Computed values

Calculations on IrI₂(ads) on IrAl(110) with Al/Ir termination with rev-vdW-DF2 yield a net charge of the adsorbed species by Bader analysis of -1.17 e, a ΔΦ (after minus before adsorption) at one adsorbate per 1.02 nm² of -0.25 eV and a largest harmonic frequency of the adsorbed species of 197 cm^-1.